Simulation summary

DFT-r2SCAN predicts that CdGeRb2Se4 (I-4, no. 82) has a CBM effective mass of 0.33 m0. HSE06+D3 predicts that C18H10Cl2O2S2 (P-1, no. 2) (+0.75% [100] uniaxial strain) has a longest O–neighbour distance in the first coordination sphere of 1.224 angstrom and a mean transverse strain ε_trans of -0.133 %. EAM (force field) gives NiTa3 (Pm-3n, no. 223) (remark: without LO-TO splitting) an ω_max(Γ) of 242 cm-1. r2SCAN+D3(BJ) gives C10H8Br2Cl2N2Pt (P-1) (at 4 GPa) a calculated VBM–CBM gap of 1.87 eV.